* γ′-TaCo₃, +2.4% biaxial strain in the (111) plane, other dimensions held: HSE06 (remark: without LO-TO splitting) highest Γ-point phonon frequency 290 1/cm